Simulation summary

monoclinic Y₂SrF₈ (space group C2/m, #12); HSE06+BSE; extinction coefficient k at 193 nm: 0.000
rhombohedral Ti₂NiFeO₆ (space group R3, #146); r²SCAN (remark: doubtful: two programs disagree under PBEsol); extinction coefficient k at 193 nm: 1.460